First-principles data

[HSE06@PBE] Ca₃SO₆ [P2₁/m, #11], in the Pb₃SO₆ lattice: calculated smallest direct gap = 3.991 eV
[MACE-MPA-0 (machine-learned potential)] Sn₂AlInO₆ [R3, #146]: formation energy = -1.86 eV/atom